DFT results

* vacancy on an inner site of N in free-standing monolayer WSi2N4: r2SCAN+rVV10 + SOC (remark: such values missed their lab check) transition level above valence band (+1/0) 0.62 eV, transition level below conduction band (+1/0) 1.61 eV, transition level relative to the vacuum level (+1/0) -4.60 eV, transition level above valence band (0/-1) 1.55 eV, transition level below conduction band (0/-1) 0.68 eV, transition level relative to the vacuum level (0/-1) -3.66 eV
* alpha-Si3N4 [P31c], interstitial Pt: r2SCAN with HSE06 band edges (remark: a lower state may be missing; spin-orbit coupling matters here, and is left out; less sure for a partly filled d or f shell; a charge may not be stable; an unsure finite-size correction; the carriers may be the host's own; the host's gap may be too narrow) transition level above valence band (-2/-4) 6.02 eV, transition level below conduction band (-2/-4) 0.11 eV
* freestanding 2H-phase WSe2 monolayer with one Se atom replaced by W under 4% in-plane biaxial tension: r2SCAN+rVV10 (remark: such values missed their lab check) transition level above valence band (0/-1) 1.19 eV, transition level below conduction band (0/-1) -0.08 eV, transition level relative to the vacuum level (0/-1) -4.21 eV
* gallium mononitride, phosphorus–vacancy complex (P_N–V_N), most favourable atomic arrangement for each defect charge: HSE06 hybrid DFT (remark: not checked against measurements) transition level above valence band (0/-1) 2.88 eV, pressure coefficient of the transition level's height above the valence band (0/-1) 4 meV/GPa, pressure coefficient of the transition level's depth below the conduction band (0/-1) 34 meV/GPa
* ordered Sc0.125Al0.875N [Cm], molybdenum-for-scandium substitution, alloy with ordered site occupancies: r2SCAN with HSE06 band edges (remark: less sure for a partly filled d or f shell; a charge may not be stable; the host's gap may be too narrow) transition level above valence band (0/-1) 4.80 eV, transition level below conduction band (0/-1) 0.55 eV, transition level above valence band (-1/-2) 4.98 eV, transition level below conduction band (-1/-2) 0.37 eV
* borosilicate glass with 4 B per 15 Si and one extra Co atom, ground-state site in each structural model, averaged over models: PBEsol on r2SCAN geometries (remark: not checked against measurements; the glass is a bond-switching model; this method may prefer other sites) transition level above valence band (+1/0) 3.27 eV, transition level above valence band (0/-1) 4.31 eV
* one Zn interstitial in FSG (SiOF) with 7% F, ground-state site in each structural model, averaged over models: r2SCAN meta-GGA (remark: not checked against measurements; the glass is a bond-switching model) transition level above valence band (+2/+1) 2.36 eV, transition level above valence band (+1/0) 2.51 eV
* Au adatom defect in free-standing monolayer InSe: r2SCAN+rVV10 + SOC (remark: such values missed their lab check) transition level above valence band (+1/0) 1.05 eV, transition level below conduction band (+1/0) 1.00 eV, transition level relative to the vacuum level (+1/0) -5.19 eV, transition level above valence band (0/-1) 1.77 eV, transition level below conduction band (0/-1) 0.27 eV, transition level relative to the vacuum level (0/-1) -4.47 eV
* ferroelectric orthorhombic hafnium(IV) oxide, carbon–vacancy complex (C_O–V_O), most favourable atomic arrangement for each defect charge: HSE06 hybrid DFT (remark: its two charges lie on unlike sites or axes; not checked against measurements) transition level above valence band (-2/-4) 5.60 eV
* F on Se's site in free-standing monolayer PdSe2 (pentagonal): dielectric-dependent range-separated hybrid r2SCAN (remark: such values missed their lab check) transition level above valence band (0/-1) 2.00 eV, transition level below conduction band (0/-1) 0.80 eV, transition level relative to the vacuum level (0/-1) -4.29 eV
* diamond cubic Si [Fd-3m], As on Si's site next to interstitial C, in its lowest form at each charge: DD-r2SCAN transition level above valence band (0/-1) 0.78 eV, pressure coefficient of the transition level's height above the valence band (0/-1) -12 meV/GPa, pressure coefficient of the transition level's depth below the conduction band (0/-1) -5 meV/GPa
* zinc-blende carborundum, silicon self-interstitial, most favourable atomic arrangement for each defect charge: r2SCAN meta-GGA (remark: not checked against measurements) transition level above valence band (+4/+3) 1.04 eV, pressure coefficient of the transition level's height above the valence band (+4/+3) -5 meV/GPa, pressure coefficient of the transition level's depth below the conduction band (+4/+3) 2 meV/GPa
* N on O's site in amorphous Ga2O3, mean over sites: r2SCAN meta-GGA (remark: a learned potential made the glass; not checked against measurements, and a related check on crystals missed) transition level above valence band (+1/-1) 1.05 eV
* bixbyite diindium trioxide, interstitial lithium atom: HSE06 + a hydrogenic model with r2SCAN's band mass (remark: a lower state may be missing; the host's gap may be too narrow; this method missed its lab check) transition level above valence band (+1/0) 2.58 eV, transition level below conduction band (+1/0) 0.03 eV
* CuAu-I ordered InGaAs2 [P-4m2], Ir on Ga's site, net spin 1 μB at charge +1 and 2 μB at charge 0: r2SCAN meta-GGA (remark: the spin is unsure; one charge would lose its carrier to a band; this method missed its lab check) transition level above valence band (+1/0) 0.32 eV, transition level below conduction band (+1/0) -0.02 eV
* carbon [Fd-3m], arsenic-vacancy complex (As_C–V_C), most favourable atomic arrangement for each defect charge: DD-r2SCAN transition level above valence band (0/-1) 1.45 eV, pressure coefficient of the transition level's height above the valence band (0/-1) -1 meV/GPa, pressure coefficient of the transition level's depth below the conduction band (0/-1) 6 meV/GPa